At the HSE06 (on a learned potential's structures, which DFT didn't relax again where its forces were small, with any size correction from that potential's own relaxations, and in HSE06's lattice) level, ZnSc2O4 spinel (ion: Cu, by: interstitial, directions: 1) shows a lowest barrier to long-range interstitial Cu migration with the HSE06 hybrid functional of 0.123 eV.
At the r²SCAN+rVV10 level, BiIrS (#198) shows a cell volume per atom of 19.5 Å³ per atom.
According to r²SCAN+rVV10, Sc5SnTe5 (#12) has a Wulff shape elongation of 1.07, an equilibrium morphology flatness of 1.08, a dominant facet family's share of the equilibrium crystal shape (ECS) area of 34 %, a weighted surface energy γ̄ (Wulff shape) of 0.60 J/m^2, an energy of formation of a 5 nm nanocrystal of -1.145 eV/atom and a sphericity Ψ of the equilibrium particle shape of 0.83.
According to r²SCAN, Ni7AlS16 (#148) has a shear modulus of 65 GPa and an E-modulus of 158 GPa.
At the r²SCAN level, AlTaO4 (aluminum orthotantalate) (#60) shows an ε_inf of 4.50, a frequency of the lowest Γ-point optical mode of 89 cm^-1 and a highest phonon frequency at Γ with the non-analytical term correction of 869 cm^-1.
According to r²SCAN+rVV10, Sb3O4F (#13) has a density of 5.85 g/cc, a ΔE vs. competing phases of 9 meV/atom and a cohesive energy per atom of 4.21 eV/atom.
According to HSE06+D3, LaGaSe2 (Pmc21) has a theoretical band gap of 0.76 eV.
At the r²SCAN level, Ho3Fe2Ni7 (#166) shows a density of 9.87 g/cc, a ΔE vs. competing phases of 10 meV/atom and a density of states at the Fermi energy of 0.60 per eV per atom.
According to r²SCAN, Ti2CoNi (#123) has a B0 of 167 GPa.
According to r²SCAN+rVV10, the (0001) surface of LaScCu4 (P6/mmm) has a work function Φ of 2.39 eV.
According to r²SCAN+rVV10, Cs2Pd3Se4 (#69) has a formation energy of -0.86 eV/atom.
According to r²SCAN, Ni9GaB8(001) surface (#63) (spin polarization neglected) has a surface formation energy of 2.08 J/m^2.
At the LDA level, CaLaAlO4 (#107) shows a theoretical band gap of 2.95 eV.
According to r²SCAN+U, Li6Ni9(PO4)8 (#2) has a shear modulus of 43 GPa and an E-modulus of 109 GPa.
According to r²SCAN, the (201) face of ZnSb2O6 (zinc antimonate) (#136) has a surface formation energy of 1.41 J/m^2.
At the r²SCAN level, an interstitial F atom (F_i) in UZrC2 (#166) shows an E_bind (single F interstitial) of 1.79 eV, an effective volume of one added fluorine atom of 8.7 Å^3 and a F-induced change in net cell magnetic moment (one atom added) of 0.88 μ_B.